Crystal	Space group	Method	Formation enthalpy [eV/atom]
Sr5Bi3O12	P-1, #2	r2SCAN	-2.15
cubic antiperovskite Ca3BiN	-	r2SCAN	-1.22
Ni2Te4Br	R-3m, #166	r2SCAN+rVV10	-0.29
Sn3As4	P-43m	r2SCAN+rVV10	-0.07
AgBiGeTe3	Imm2, #44	r2SCAN+rVV10	-0.10
Ba4AuSi3	Pmm2	r2SCAN	-0.53
CuAu-ordered CuGaS2	P-4m2	r2SCAN	-0.70
MgHf2N3	P-3m1, #164	r2SCAN	-1.74